Calculated properties

According to r2SCAN+rVV10, S2Br2 (Aea2) has a magnetic moment of 0.00 μB/atom.
According to r2SCAN meta-GGA, Be5(BF4)2F8 (No. 5) has a magnetic moment of 0.00 μB/atom.
At the r2SCAN meta-GGA level, o-B6S shows a magnetic moment of 0.00 μB/atom.
At the r2SCAN meta-GGA level, BaSrSn (Pnma) shows a magnetic moment of 0.00 μB/atom.
At the r2SCAN meta-GGA level, Th3NbSn3Sb2 (No. 193) shows a magnetic moment of 0.00 μB/atom.
At the r2SCAN meta-GGA level, ordered Cs0.25Na0.75N3 (No. 12) shows a magnetic moment of 0.00 μB/atom.
According to rev-vdW-DF2, Si3I8 (C2) has a magnetic moment of 0.00 μB/atom.
According to r2SCAN meta-GGA, CsI3 (caesium triiodide) (No. 62) has a magnetic moment of 0.00 μB/atom.
At the r2SCAN+U level, Fe3O2F5 (No. 9) shows a magnetic moment of 0.00 μB/atom.
At the r2SCAN meta-GGA level, PmCo5 (No. 191) (remark: 4f moments left out) shows a magnetic moment of 1.33 μB/atom.
According to DFT (PBE), YbH2 (Pnma) has a magnetic moment of 0.00 μB/atom.
At the r2SCAN+rVV10 level, Ba3Gd2Th5As10 (No. 164) (remark: the magnetic order is undecided) shows a magnetic moment of 0.00 μB/atom.
According to r2SCAN+rVV10, NaFe4S4 (No. 65) has a magnetic moment of 0.00 μB/atom.
At the DFT (PBE) level, TiBeSi (P-6m2) shows a magnetic moment of 0.00 μB/atom.
At the r2SCAN meta-GGA level, NiOsSi (No. 216) shows a magnetic moment of 0.00 μB/atom.
At the r2SCAN meta-GGA level, Ca2MoO4 (C2/m) shows a magnetic moment of 0.00 μB/atom.
At the r2SCAN meta-GGA level, CeRu3B2 (No. 191) shows a magnetic moment of 0.00 μB/atom.
At the r2SCAN meta-GGA level, Ba2InBS5 (No. 8) shows a magnetic moment of 0.00 μB/atom.
At the r2SCANh level, TiO2 (titanium(IV) oxide) (No. 5) shows a magnetic moment of 0.00 μB/atom.
According to HSEsol, BeGa2S4 (No. 111) has a magnetic moment of 0.00 μB/atom.
According to r2SCAN meta-GGA, Cs2NaGaF6 (Fm-3m) has a magnetic moment of 0.00 μB/atom.
According to DFT (PBE), LiCu3ZrSe4 (No. 215) has a magnetic moment of 0.00 μB/atom.
At the r2SCAN meta-GGA level, Sr2LaMn2O7 (No. 107) (remark: the magnetic order is undecided) shows a magnetic moment of 0.58 μB/atom.
At the r2SCAN+U level, CrRuO4 (No. 14) shows a magnetic moment of 0.00 μB/atom.